{"formula": "Ru2AlSi", "sg": "Fm-3m", "case": "+1% uniaxial strain along [110], other dimensions held", "xc": "PET-OMat-S (machine-learned potential)", "remark": "without LO-TO splitting", "top zone-centre optical mode [cm⁻¹]": 339}
{"formula": "AlGa4Pt2Sr", "sg": "No. 38", "xc": "WC", "electronic density of states near the Fermi level (within about 0.2 eV) [states/eV per atom]": 0.373}
{"formula": "BrF2Rb", "sg": "No. 166", "case": "-2.25% biaxial strain in the (0001) plane, other dimensions held", "xc": "vdW-DF3-opt1", "remark": "without LO-TO splitting", "top zone-centre optical mode [cm⁻¹]": 461}
{"formula": "Au2BaBi2", "sg": "No. 11", "xc": "r²SCAN", "electronic density of states near the Fermi level (within about 0.2 eV) [states/eV per atom]": 0.333}
{"formula": "C11b AlCr2", "sg": "No. 139", "case": "+1.6% biaxial strain in the (110) plane", "xc": "HISS", "calculated bandgap energy [eV]": 0.00}
{"formula": "SSnTe", "sg": "No. 24", "xc": "r²SCAN", "calculated minimum direct band gap [eV]": 1.281}
{"formula": "CaMgScWO6", "sg": "Cm", "xc": "HSE06", "mean atomic volume [Å³/atom]": 11.5}
{"formula": "AlGaHgS2SeTe", "sg": "No. 1", "xc": "r²SCAN", "avg. distance from Te to its 3 NNs [Å]": 2.665}